At the HISS level, the (11-20) surface plane of hexagonal Li1 Na1 O2 (P6₃/mmc) (8.2 Å thick film) shows a calculated band gap of 4.6 eV.

At the r2SCAN-L level, a neutral missing gold atom in tetragonal Au1 Fe1 Ga2 Rh4 (P4/mmm) (32-atom cell, chemical potentials of the pure elements) (remark: doubtful: it includes the strain energy of another functional's geometry) shows a formation energy of 0.7 eV.